Crystal & Symmetry & Case & Theory & Result \\
\hline
VNiF & R3m & (11-20) surface, 3.9 Å film & DFT-PBE & avg. NN distance r$_{NN}$ 2.126 Å; geometric slab thickness excluding atomic radii 3.067 Å; minimum distance between any two atoms 1.984 Å \\
monoclinic BiSb$_3$Te$_6$ & #8 & nanosheet, 1-layer & PBE+D3(BJ) & avg. NN distance r$_{NN}$ 2.861 Å; separation of the outermost nuclei along the surface normal 3.915 Å; a-axis length 4.291 Å; lattice constant b 23.87 Å \\